Simulation summary

cyclohexa-1,3-diene on Mo(110) pre-covered with CH$_{2}$CHCHCH$_{2}$ at 1.8 per nm², 1.12 nm² cell, chd: 1,3-cyclohexadiene
functional: rev-vdW-DF2
remark: the layer has a lower arrangement that the search missed
shortest C-Mo distance (adsorbate C, surface Mo): 2.15 Å
shortest H-Mo distance (adsorbate H, surface Mo): 1.95 Å
maximum C–C bond distance in the adsorbate: 1.53 Å
r(C–H) within the adsorbate: 1.17 Å